First-principles data

LaPdSb2(100) (space group P4/nmm), 4.5 Å film by optB88-vdW -> vacuum work function 4.18 eV
V5Au (space group Cmmm), (100) surface, 6.5 Å film by WC -> vacuum work function 4.51 eV
Zr5In3(110) (space group Fmmm), 5.1 Å film by HSE12 -> vacuum work function 4.13 eV
Y2ZrZn3(10-10) (space group P-3m1), 12.6 Å film by r²SCAN+SOC -> vacuum work function 3.11 eV
SrCu3 (space group P63/mmc), (10-10) surface, 10.8 Å film by HSE06 -> vacuum work function 3.33 eV
ZrBrCl, Se-on-Cl substitution (Se_Cl) in a sheet, 25% Se by TM (remark: doubtful) -> vacuum work function 4.66 eV
Sc3Cu(010) (space group Pnma), 8.7 Å film by vdW-DF-cx -> vacuum work function 2.42 eV
PdNi3 (space group R-3m), (10-10) surface, 4.4 Å film by r2SCAN -> vacuum work function 4.62 eV
Sc3Se2S(100) (space group Immm), 7.5 Å film by N12 -> vacuum work function 2.96 eV
La3GeS2(100) (space group Immm), 8.5 Å film by PBEsol -> vacuum work function 2.84 eV
ZrMo2Se4Te2 (space group Cm), nanosheet, 2 layers by r2SCAN (remark: doubtful) -> vacuum work function 5.08 eV
CaMg6Zn6(10-11) (space group P6/mmm), 12.6 Å film by GAM -> vacuum work function 3.68 eV